Calculated properties

PBEsol+DMFT run on NbZr₅C₆ (space group P3̄m1) finished: largest lasting moment of a d shell in the paramagnet = 0.064 μB, largest instantaneous moment of a d shell = 1.645 μB, mass enhancement of the quasiparticles = 1.021
PBEsol+DMFT run on PdAuIn₂ (space group P3̄m1), biaxially strained by +1.5% in the (0001) plane finished: largest lasting moment of a d shell in the paramagnet = 0.000 μB, largest instantaneous moment of a d shell = 0.679 μB, mass enhancement of the quasiparticles = 1.004
PBEsol+DMFT run on SrPdMnSiGe (space group C2) finished: largest lasting moment of a d shell in the paramagnet = 2.761 μB, largest instantaneous moment of a d shell = 3.126 μB
PBEsol+DMFT run on CaMn₂As₂ (space group P3̄m1) (remark: not the ground state) finished: largest lasting moment of a d shell in the paramagnet = 4.057 μB, largest instantaneous moment of a d shell = 4.136 μB
PBEsol+DMFT run on MnRh₂In (space group R3̄m) finished: largest lasting moment of a d shell in the paramagnet = 4.031 μB, largest instantaneous moment of a d shell = 4.129 μB
PBEsol+DMFT run on Sc2Ru3Ir (space group R-3m) finished: largest lasting moment of a d shell in the paramagnet = 0.139 μB, largest instantaneous moment of a d shell = 1.555 μB, mass enhancement of the quasiparticles = 1.159
PBEsol+DMFT run on CaRhO₆Cl (space group P312) finished: largest lasting moment of a d shell in the paramagnet = 0.031 μB, largest instantaneous moment of a d shell = 1.137 μB
PBEsol+DMFT run on VSe2 (space group Pnma) finished: largest lasting moment of a d shell in the paramagnet = 0.979 μB, largest instantaneous moment of a d shell = 2.056 μB, mass enhancement of the quasiparticles = 2.289